When TlCaSbCl6(11-20) surface (space group #149) (d_slab = 7.0 Å) is calculated with HSEsol, the calculated smallest direct gap is 4.229 eV.
We ran r2SCAN on InCoIrHf (space group #216) and found that its DOS near EF (about ±0.4 eV) is 0.315 states/eV per atom, its degree of spin polarisation around EF is 60.66 % and its highest spin moment of any atom is 1.391 μ_B.
We ran MACE-MPA-0 (machine-learned potential) on Ti3Pd2PtIn3 (space group P-62m) and found that its volume per atom is 17.9 Å^3/atom.
When a substitutional vanadium impurity at the W site in WCoPb2O6 (space group #12) (1 out of 4) is calculated with r2SCAN (remark: not the ground state), the total magnetization of the cell is 13 μ_B and the highest spin moment of any atom is 2.795 μ_B.
When Zn4CoSc5 (space group #123) is calculated with PBEsol+DMFT, the largest persistent d-electron local moment in the paramagnet is 0.359 μ_B and the max. instantaneous d moment is 1.485 μ_B.
When the (110) surface of V5Cr4Zn (space group P4/mmm) (6.2 Å film) is calculated with r2SCAN, the average nearest-neighbor distance is 2.434 Å, the separation of the film's two opposite outermost atomic planes is 4.143 Å and the shortest interatomic distance is 2.367 Å.
When a 2D slab of InAuTe2 (space group #49) (1L) is calculated with PBEsol+D4, the calculated smallest direct gap is 1.849 eV.
We ran r2SCAN on the Mo_{Mg} defect in wurtz-stannite Cu2MgSiS4 (1 out of 4) and found that its total magnetization of the cell is 2 μ_B and its highest spin moment of any atom is 1.289 μ_B.
We ran vdW-DF3-opt2 on the Pb_{Ir} defect in A15 IrNb3 (1 out of 8) and found that its substitution energy is 2.40 eV.
When the N_{i}^0 defect in AlScY6N8 (space group #166) (simulation box of 48 atoms) is calculated with r2SCAN, the maximum change in position of a host atom is 0.981 Å.
When CoRu4Ta2Ti3 (space group #99) is calculated with r2SCAN, the volume per atom is 14.6 Å^3/atom.
We ran PBEsol on MoSi3C4(010) surface (space group #8) (d_slab = 6.1 Å) and found that its E_surf is 2.21 J m-2.
When In3Te (space group P4/mmm) is calculated with r2SCAN, the enthalpy of formation is -0.09 eV per atom.
When a (0001)-cut slab of AlFe2 (thickness ≈ 10 Å, indexed as {111} in the underlying cubic cell, Cr substituted for the outermost Fe) is calculated with PBEsol+DMFT, the largest persistent d-electron local moment in the paramagnet is 4.412 μ_B and the max. instantaneous d moment is 4.487 μ_B.
When CuCo(11-20) surface (space group #166) (d_slab = 5.0 Å) is calculated with HSE06, the DOS near EF (about ±0.2 eV) is 0.234 states/eV per atom and the highest spin moment of any atom is 2.162 μ_B.
When BiSrO2Cl(010) surface (space group #11) (d_slab = 8.4 Å) is calculated with TM, the electron affinity χ is 2.15 eV.